Calculated properties

compound  symmetry  case  theory  remark  result
ordered La2P0.5Sb0.5Bi  P2/m, No. 10  -  r²SCAN+D3(BJ)  -  density of states N(E) averaged over approximately EF ± 0.4 eV 0.155 states/eV per atom
Sn3S5Te  P31m, No. 157  -  rSCAN  -  electron band mass 0.40 m₀
MoTiTa2P4  Pmm2, No. 25  -  DFT-r2SCAN  -  density ρ 8.527 g/cm³; average distance from each atom to its closest neighbor 2.498 Å; unit-cell parameter a 3.267 Å; b 6.559 Å; c 5.722 Å; avg. NN distance at the Ti site (6 neighbors) 2.491 Å
Al3GaN3As  Cm, No. 8  at 6 GPa  LAK  -  density of states N(E) averaged over approximately EF ± 0.2 eV 0.051 states/eV per atom
ordered In0.4Ga0.6P0.4As0.6  Imm2, No. 44  +2% biaxial strain in the (001) plane, other dimensions held  DFT-HSE06  -  average distance from each atom to its closest neighbor 2.495 Å; shortest bond length from Ga to its first coordination sphere 2.446 Å; largest Ga–ligand distance in the first coordination shell 2.508 Å
AlInZnSeTe3  P1, No. 1  -  HSE12  -  V/N 30.8 Å3/atom
Al2Sr3O6  I4/mmm, No. 139  -  rigid-ion Morse (force field)  -  elastic stiffness coefficient c44 51.04 GPa; ν_VRH 0.364; polycrystalline P-wave velocity 5.926 km s⁻¹; shear sound speed (polycrystalline) 2.739 km s⁻¹; Debye temperature from elastic constants 390.1 K
MgZnCd5Te7  Cm  -  DFT-HSE06  -  V/N 34.1 Å3/atom
Cd2Gd2NiPtGe4  C222  -  DFT-PBEsol  -  density ρ 9.668 g/cm³; average distance from each atom to its closest neighbor 2.613 Å; unit-cell parameter a 5.850 Å; b 10.87 Å; c 5.856 Å; mean nearest-neighbour (NN) distance of platinum for a coordination number of 4 2.639 Å
Ag3ScIn2Se6  C2/m  -  DFT-PBEsol  -  hole effective mass (harmonic mean over directions) 0.705 m₀; maximum zone-centre vibrational frequency of the computational cell 267.5 cm^-1; ΔH_mix relative to AgScSe2 (R-3m) and AgInSe2 (R-3m) 19.23 meV/atom
Sr4Al6O12Te  I-43m  -  LC-ωPBE  -  calculated E_gap 8.67 eV
Al2Ni2RuGe  I4/mmm, No. 139  -  SOGGA  -  V/N 12.2 Å3/atom
MoHfSi  Ima2, No. 46  -  DFT-PBEsol  -  intrinsic resistivity at 300 K 48.3 μΩ-cm
Hg3Cd3Se2Te4  Cm, No. 8  -1.2% uniaxial strain along [010]  PET-MAD-S 1.6 (machine-learned potential)  without LO-TO splitting  highest-frequency Γ mode without LO–TO splitting 170 cm^-1
HgTe  P3221, No. 154  +2% biaxial strain in the (11-20) plane  PET-OMAD-S (machine-learned potential)  -  minimum optical phonon frequency ω_min at the Γ point (imaginary modes negative) 17.82 cm^-1
Hg2Ge2Bi3As  C2, No. 5  -  DFT-r2SCAN  without LO-TO splitting  highest-frequency Γ mode without LO–TO splitting 221 cm^-1
Mo5TiSi4  P4/mmm, No. 123  -  HSEsol  -  density of states N(E) averaged over approximately EF ± 0.2 eV 0.538 states/eV per atom
PbRhNb  F-43m, No. 216  -  PET-OMAD-S (machine-learned potential)  -  polycrystalline P-wave velocity 4.264 km s⁻¹; shear sound speed (polycrystalline) 2.000 km s⁻¹; Debye temperature from elastic constants 247.0 K
NbCo5  F-43m  at 6 GPa  DFT-r2SCAN  without LO-TO splitting  highest-frequency Γ mode without LO–TO splitting 398 cm^-1
InPbCsCl6  P312, No. 149  -2.4% uniaxial strain along [11-20], other dimensions held  MACE-MPA-0 (machine-learned potential)  -  E_strain 1.411 meV/atom; uniaxial stress (tension positive) -0.468 GPa
ordered LiCaBr1.5Cl1.5  P1, No. 1  -  DFT-r2SCAN  -  mean nearest-neighbour (NN) distance of bromine for a coordination number of 4 2.832 Å
GaRu3Ti2  P4/mmm, No. 123  -  revTPSS  -  V/N 13.9 Å3/atom
Hf2Ti2BiSb  I4mm  -  DFT-HSE06  -  calculated E_gap 0.00 eV
BaPbBO3Br  P3  -  DFT-PBEsol  -  shear sound speed (polycrystalline) 1.425 km s⁻¹; Debye temperature from elastic constants 168.8 K